crystal, system, theory, remark, ¹¹⁵In NQCC (C_Q) [MHz]
low-density a-InGaZnO4 model with ρ = 5.24 g·cm⁻³, "In atom (bonded to 5 O at 2.09 to 2.17 Å), no defects, quench #2", LAK on r2SCAN geometries, "such values missed their lab check, which had only other elements; a learned potential made the glass", 101